First-principles data

1. low quartz (silicon(IV) oxide), nitrogen-carbon pair (N(O)–C(Si)), charge -1, C1 symmetry, local vibrational mode: the 2nd highest of 4, in a phonon gap: HSE06 at r2SCAN's lattice (remark: its lab check passed, but had no case like this; the structure may be metastable in r2SCAN) harmonic frequency 1020 cm⁻¹
2. diamond cubic Si in Fd-3m, Tc on Si's site, charge -1, atom: Si with 1 Tc at 2.33 Å and 3 Si at 2.36 Å, 2.3 Å from the defect: PBEsol ΔSCF on r2SCAN geometries (remark: such values missed their lab check; one k-point can split like atoms by about 0.3 eV; the frozen core may make Si's shifts 10 to 20% too large) EB(Si 2p) − EB(Si 2p, perfect crystal) -0.77 eV
3. pristine W(110), reaction Ru(tmm)(CO)3 → Ru(tmm)(CO)2* + CO* (Ru(tmm)(CO)3 = tricarbonyl(trimethylenemethane)ruthenium) at a full inhibitor layer of butanal (bound by butanal → C4H7O* + ½ H2; 4.0 per nm²), less one molecule per cell,, 1.48 nm² of surface per supercell: r2SCAN+rVV10 (remark: not checked against measurements; the inhibitors move aside, over an unknown barrier; the top may be a constrained point on the way into the layer) TS energy relative to separated reactants 0.03 eV, ΔETS = ETS(with inhibitor) − ETS(without inhibitor), best site on each surface 5.76 eV
4. amorphous Si3N4 with 4.3 NH2 and 4.3 NH per nm², reaction N-H* + MoO2Br2 → N-MoO2Br* + HBr at a full inhibitor layer of acetylacetone (enol) (bound by Hacac + NH2* → C5H7O2* + NH3; 3.4 per nm²), 1.16 nm² cell: rev-vdW-DF2//r2SCAN+rVV10 (remark: not checked against measurements; its edge-sharing tetrahedra may be unusually reactive; one patch of a glass that a learned potential made; other bonds change too; the separated products may be too high; the slab has a lower form) reaction energy from the separated reactants to the separated products 1.05 eV
5. CF4 adsorbate on non-crystalline InGaZnO4 with an areal density of 6.9 OH groups per nm², adsorbed as the whole molecule, 0.86 per square nanometre: rev-vdW-DF2//r2SCAN+rVV10 (remark: not checked against measurements; one small patch, and a learned potential made the glass; the surface is metastable, as it has a lower form) adsorption energy E_ads (negative = exothermic) -0.22 eV
6. gas-phase formation of TiHBr3 and SiBr(CH3)3 from TiBr4 and SiH(CH3)3 via ligand exchange: PBE0-D3(BJ)//ωB97X-D3(BJ) (remark: not checked against measurements) heat of reaction ΔH at 298 K 65.9 kJ/mol
7. gaseous Pd(hfac), name: (hexafluoroacetylacetonato)palladium: ωB97X-D3(BJ) Hirshfeld atomic charge of Pd 0.53 e, Hirshfeld charge on the hexafluoroacetylacetonato ligand -0.53 e, Hirshfeld spin population ρ_spin(Pd) 0.84, Hirshfeld spin population on the hexafluoroacetylacetonato ligand 0.16
8. yttrium and titanium co-doped monoclinic Hf0.5Zr0.5O2 (P21/c) on 6.25% and 3.12% of cation sites respectively, with 1.56% of O sites vacant for charge compensation, stress-free, Zr15Hf14Y2TiO63 SQS supercell, one configuration: LDA mean static relative permittivity at constant strain 18.5, smallest eigenvalue of the static εr tensor at zero strain change 15.7, intermediate principal value of the clamped static dielectric tensor 18.9, greatest principal value of the static relative permittivity tensor at zero strain change 20.8
9. amorphous HfO2 with 6.7 OH per nm², reaction C3H9OSi* + H* → C3H10OSi at a full inhibitor layer of methoxytrimethylsilane (bound by SiMe3(OMe) + H* → SiC3H9* + CH4O; 2.5 per nm²), 1.19 nm² cell: transition-state theory on optB88-vdW//r2SCAN+rVV10 (remark: r2SCAN+rVV10 missed its lab check on layers' densities and losses; one patch of a glass that a learned potential made) Arrhenius activation energy for the forward reaction (250 °C) 0.65 eV, log10 of the first-order rate constant of the forward reaction in s⁻¹ at 250 °C 6.2, Arrhenius desorption energy E_des of the gaseous product, T = 250 °C 1.45 eV, base-10 logarithm of the product desorption rate constant in s⁻¹ at 250 °C 4.5
10. Sr-doped polar orthorhombic Hf0.5Zr0.5O2 (Pca2₁) with Sr on 3.12% of cation sites and charge-compensating vacancies on 1.56% of O sites, film orientation (001), biaxial strain 0%, alloy model: one Zr16Hf15SrO63 SQS, domain state: single, tensor axes: 1 = long axis, 3 = P direction from the fluorite reference: r²SCAN (remark: not checked against measurements) elastic stiffness constant C44 87 GPa, elastic stiffness constant C55 80 GPa, elastic stiffness constant C66 115 GPa
11. B2 RhZn, geometry optimized at the r²SCAN level: HSE06 + Boltzmann transport with a constant mean free path (remark: the same calculation in r2SCAN missed its lab check) nH(295 K) from the magnitude of the mean Hall coefficient 4.64 ×10²² cm⁻³, Hall mobility at 295 K divided by the mean free path in nm 1.84 cm2/V·s
12. amorphous In-Zn mixed oxide with a molar In-to-Zn ratio of 1:3, O atom (bonded to 2 In and 2 Zn; 2.93 Å from the defect) at an O vacancy holding two H (charge 0; as two H on metals; the missing O was bonded to 1 In and 3 Zn; nearest metals Zn at 2.1 Å, Zn at 2.1 Å, Zn at 2.3 Å, In at 2.3 Å and Zn at 3.2 Å): LAK on r2SCAN geometries (remark: such values missed their lab check; a learned potential made the glass) ¹⁷O quadrupolar coupling constant C_Q -0.99 MHz
13. wurtzite beryllium monoxide in P63mc, nitrogen replacing oxygen, q = -1: r²SCAN off-centre shift of nitrogen relative to the lattice site 0.01 Å
14. O-atom loss on electron ionization of gaseous NbO(NH2)2 (products: Nb(NH2)2⁺ + O + 2 e⁻): r2SCAN-D4//ωB97X-D3(BJ) (remark: not checked against measurements) thermodynamic threshold energy at 0 K 14.18 eV
15. O interstitial in an amorphous Ta2O5 stack between TiN(001) electrodes with 5.2 nm⁻² excess O, distance to the outermost electrode plane 1.8 Å, interface 2, sheet density 8.6×10¹³ cm⁻²: r²SCAN (remark: one site in one model; includes another atom's leaving its site; only its sign was checked against measurements) electron barrier shift (positive for an increase in effective work function) -0.16 eV
16. reaction Ga(SiCl3)Cl2(g) → Ga(SiCl3)Cl(g) + Cl(g): B2GP-PLYP-D3(BJ)//ωB97X-D3(BJ) (remark: not checked against measurements) 0 K bond dissociation energy 4.17 eV
17. Si–O bond-breaking step in the wet etching of SiO2 (modeled by the Si(OSiH3)F2-OSiH3 cluster) by aqueous HF with acetic acid, 3 more waters included explicitly, 1 mol dm⁻³ etchant with its components already associated, proceeds associatively: ωB97M-V/SMD//B3LYP-D4 (remark: this method missed its lab check; in ωB97M-V/SMD it lies below a neighboring minimum, so is no barrier from that side) G_rel of transition state 2 (H transfer and Si–O bond rupture, 25 °C, zero at the isolated reactants) 34.3 kJ/mol
18. N + Ge system (two neutral atoms in free space), lowest-lying state found, classical elastic scattering, repulsive part of the interaction, N initially at rest, vs. Ge lab kinetic energy: scalar-relativistic r2SCAN (remark: not checked against measurements) stopping cross section due to elastic nuclear collisions at 619 eV 387 eV Å², stopping cross section due to elastic nuclear collisions at 1856 eV 650 eV Å², stopping cross section due to elastic nuclear collisions at 6185 eV 1020 eV Å², stopping cross section due to elastic nuclear collisions at 18556 eV 1340 eV Å²
19. zinc-blende SiGe, silicon monovacancy, atomically ordered alloy, net magnetization 2 μB/cell (q = -2), 1 μB/cell (q = -3): r²SCAN (remark: the spin is unsure; one charge would lose its carrier to a band; the carrier changes its orbital on the way; from an extrapolated curve; such barriers missed their lab check, and real ones can be far lower) classical electron-capture energy barrier from the crossing of the configuration-coordinate curves, initial charge -2 0.12 eV
20. amorphous Ga-Zn mixed oxide with a molar Ga-to-Zn ratio of 5:1, O atom (bonded to 2 Ga and 1 Zn; 3.07 Å from the defect) at an O vacancy (charge 0; the missing O was bonded to 3 Ga; nearest metals Ga at 1.5 Å, Ga at 1.9 Å, Ga at 2.5 Å, Ga at 3.1 Å and Ga at 3.5 Å): LAK on r2SCAN geometries (remark: such values missed their lab check; a learned potential made the glass) ¹⁷O quadrupolar coupling constant C_Q 4.82 MHz
21. the gas-phase oxidative addition Ru(C2H5)Cp(CO) + CH3CH2I → Ru(C2H5)2CpI(CO): ωB97X-D3(BJ) partial charge on the product's ruthenium atom (Hirshfeld scheme) 0.38 e
22. 2-atom Pt cluster on the bare TaC(100) surface, most stable configuration found, no reaction with the surface: PBEsol (remark: the same calculation in r2SCAN+rVV10 missed its lab check; the program warned about an electronic state) per-atom atomization energy of the supported cluster, to free atoms and the bare surface 5.78 eV
23. Ce-substituted Pca2₁ Hf0.5Zr0.5O2, 6.25% of cation sites, (001) growth plane, +1% biaxial strain, disorder represented by a single quasi-random Hf15Zr15Ce2O64 supercell: PBEsol (remark: not checked against measurements) unit-cell parameter a 5.313 Å, b-axis lattice constant 5.112 Å, cell length c 5.051 Å
24. amorphous ZrO2 film on amorphous Al2O3, Al atom (bonded to 5 O at 1.78 to 1.97 Å; 1.7 Å from the defect's centre; 3.0 Å into the amorphous Al2O3 from the interface) at an O vacancy (charge +2; 3.1 Å into the amorphous Al2O3 from the interface) in a stack: HSE06 (remark: one small model of the interface; includes a wider rearrangement of the stack; atoms move off their sites; the defect has rebonded away from its first site) q_IAO(Al) in the ground state 1.34 e